DFT results

Formula & Space group & Case & Functional & Remark & Average effective mass of holes with the HSE06 hybrid functional [m₀] & measured \\
\hline
AgLuSe2 & P212121 & - & HSE06 with spin-orbit coupling where it matters, averaged at 300 K, over all directions & - & 0.57 & - \\
InPrS2 & R-3m & - & HSE06 with spin-orbit coupling where it matters, averaged at 300 K, over all directions & without spin-orbit coupling & 0.29 & - \\
Ga2SiSe & I-42d & - & HSE06 with spin-orbit coupling where it matters, averaged at 300 K, over all directions & - & 0.61 & - \\
InMg2CuSe4 & Pmn21 & carriers: holes & HSE06 with spin-orbit coupling where it matters, averaged at 300 K, over all directions & - & 1.44 & - \\
SnBe2GeP4 & I-4 & - & HSE06 with spin-orbit coupling where it matters, averaged at 300 K, over all directions & - & 0.39 & - \\
CuGe12Si16P3 & P1 & - & HSE06 with spin-orbit coupling where it matters, averaged at 300 K, over all directions & - & 0.37 & - \\
wurtzite-stannite HgCu2SiS4 & - & - & HSE06 with spin-orbit coupling where it matters, averaged at 300 K, over all directions & - & 1.07 & - \\
SnPtS & P213 & - & HSE06 with spin-orbit coupling where it matters, averaged at 300 K, over all directions & - & 0.36 & - \\
stannite-type silver zinc tin sulfide & - & - & HSE06 with spin-orbit coupling where it matters, averaged at 300 K, over all directions & - & 0.93 & - \\
CuMgInTe3 & C2221 & carriers: holes & HSE06 with spin-orbit coupling where it matters, averaged at 300 K, over all directions & - & 0.54 & - \\
MgAg2SiTe4 & I-4 & carriers: holes & HSE06 with spin-orbit coupling where it matters, averaged at 300 K, over all directions & - & 0.61 & - \\
InSc3S6 & Fdd2 & carriers: holes & HSE06 with spin-orbit coupling where it matters, averaged at 300 K, over all directions & - & 0.86 & - \\
GeTe2 (germanium ditelluride) & I-42d & - & HSE06 with spin-orbit coupling where it matters, averaged at 300 K, over all directions & - & 0.42 & - \\
spinel cadmium aluminum selenide & - & - & HSE06 with spin-orbit coupling where it matters, averaged at 300 K, over all directions & - & 0.95 & - \\
In7AlSb8 & F-43m & - & HSE06 with spin-orbit coupling where it matters, averaged at 300 K, over all directions & - & 0.36 & - \\
cation-ordered orthorhombic zinc titanium nitride & - & - & HSE06 with spin-orbit coupling where it matters, averaged at 300 K, over all directions & - & 1.61 & - \\
Mg3Hg2Se5 & I-4m2 & - & HSE06 with spin-orbit coupling where it matters, averaged at 300 K, over all directions & - & 0.98 & - \\
Ag2MgSnSeS3 & Cm & - & HSE06 with spin-orbit coupling where it matters, averaged at 300 K, over all directions & - & 0.83 & - \\
Sn2HgMgP4 & I-4 & - & HSE06 with spin-orbit coupling where it matters, averaged at 300 K, over all directions & - & 0.62 & - \\
SnHgAg2Se2S2 & C2 & - & HSE06 with spin-orbit coupling where it matters, averaged at 300 K, over all directions & - & 0.85 & - \\
PtGeS & Pca21 & - & HSE06 with spin-orbit coupling where it matters, averaged at 300 K, over all directions & - & 0.43 & - \\
SnIn2ZnO6 & R3 & - & HSE06 with spin-orbit coupling where it matters, averaged at 300 K, over all directions & - & 4.29 & - \\
wurtz-stannite CdAg2GeS4 & - & - & HSE06 with spin-orbit coupling where it matters, averaged at 300 K, over all directions & - & 0.89 & - \\
SrCaSn & Pnma & - & HSE06 with spin-orbit coupling where it matters, averaged at 300 K, over all directions & - & 0.46 & - \\
Ga2InN3 & Cmc21 & - & HSE06 with spin-orbit coupling where it matters, averaged at 300 K, over all directions & - & 1.43 & - \\
ZnCu2GeTe3Se & Cm & - & HSE06 with spin-orbit coupling where it matters, averaged at 300 K, over all directions & - & 0.36 & - \\
wurtzite-stannite copper cadmium germanium sulfide & Pmn21 & - & HSE06 with spin-orbit coupling where it matters, averaged at 300 K, over all directions & - & 0.96 & - \\
galena (PbS) & Fm-3m & - & HSE06 with spin-orbit coupling where it matters, averaged at 300 K, over all directions & - & 0.10 & hole mass = 0.1 m_e (approximate) \\
BaLaAgTe3 & Pnma & - & HSE06 with spin-orbit coupling where it matters, averaged at 300 K, over all directions & - & 0.56 & - \\
alpha-copper gallium oxide & - & - & HSE06 with spin-orbit coupling where it matters, averaged at 300 K, over all directions & - & 2.06 & - \\
Al2SrTe4 & I422 & - & HSE06 with spin-orbit coupling where it matters, averaged at 300 K, over all directions & - & 0.53 & - \\
MgCdGe2P4 & I-4 & - & HSE06 with spin-orbit coupling where it matters, averaged at 300 K, over all directions & - & 0.50 & - \\